Computed values

ordered Mg$_{0.75}$Zn$_{0.25}$O (I4/mmm, #139), (100) face, film 10.7 angstroms in thickness / HSE06@PBE / ionization energy 6.2 eV
Na$_{3}$PS$_{4}$ (sodium thiophosphate), slab model of the (001) surface, ~14 Å thick, indexed on the ordered crystal's axes, outermost S replaced by Se / PBE / electron affinity χ 3.6 eV
Bi2 S3 Sb2 Te3, germanium-for-antimony substitution ($\mathrm{Ge_{Sb}}$) (site 1 of 2) in a sheet, 1 out of 4 / PET-OMat-S (machine-learned potential) / substitution energy E$_{sub}$ 0.4 eV
Ca2NI (R-3m), (11-20) surface, 7.5 Å film / LDA / electron affinity χ 2.3 eV
As4 Cd1 Mg1 Si2 (I$\bar{4}$, #82), tin-for-arsenic substitution ($\mathrm{Sn_{As}}$), 1 out of 20 / PBE (remark: doubtful: it includes the strain energy of another functional's geometry) / substitution energy E$_{sub}$ 1.6 eV
ordered Mg$_{0.5}$Zn$_{0.5}$O (P4/mmm, #123), (110) face, film 4.2 angstroms in thickness / PBE+D3 / ionization energy 4.6 eV
Br3 Cl3 Cs2 Pb1 Sn1 (Pm, #6) / PW91 / enthalpy of formation -1.7 eV/atom
La1 Nb2 O8 Y1 (C2, #5) / MACE-MPA-0+D3(BJ) (machine-learned potential) / B$_{0}$ 130 GPa
Nb$_{2}$SC MAX phase, (11$\bar{2}$0) face, film 6.5 angstroms in thickness / PBE / work function 4.1 eV
Cd2SeTe (R3m) / PBE+D3 / calculated E$_{g}$ 0.3 eV
ordered Zr$_{0.25}$Ti$_{0.75}$O$_{2}$ (Pm, #6) / PBEsol / cell length a 6.040 Å / b 3.791 Å / c-axis length 9.185 Å
Ni5 Te8 (P$\bar{3}$m1, #164), cobalt-for-nickel substitution ($\mathrm{Co_{Ni}}$) (site 3 of 3), 1 out of 10 / PBE / substitution energy E$_{sub}$ 0.0 eV
NbSnS2 (P63/mmc), Se substituting for S, 1 in 16 / PBEsol / substitution energy E$_{sub}$ 0.6 eV
NbTiO4 (I-4m2), (100) surface, 5.9 Å film / PBE / work function 3.4 eV
Ca4 O1 P1 Sb1 (I4mm, #107), (100) face, film 9.1 angstroms in thickness / PBEsol / surface energy γ 0.8 J/m2
Ge1 N4 Si1 Sn1 (P2$_{1}$/m, #11), (100) face, film 14.2 angstroms in thickness / PBEsol / surface energy γ 1.9 J/m2